When Zn₄Ni₅Fe (space group P4/mmm) is calculated with DFT-r2SCAN, the states at the Fermi level is 0.35 per eV per atom.
We ran DFT-r2SCAN on Al₁₀Fe₂Hf (space group Cmcm) and found that its elastic constant (C11) is 247 GPa, its elastic constant (C12) is 67.4 GPa, its elastic constant (C13) is 70.4 GPa, its elastic constant (C22) is 255 GPa, its elastic constant (C23) is 72.1 GPa and its elastic constant (C33) is 236 GPa.
When Li2(BF4)F (space group I41/amd) is calculated with DFT-r2SCAN, the hole mass (in the ab plane) is 30 m_e and the hole mass (along c) is 28 m_e.
When perovskite gadolinium indate is calculated with DFT-r2SCAN, the hole mass (along a) is 0.79 m_e, the hole mass (along c) is 1.6 m_e and the hole mass (along b) is 3.4 m_e.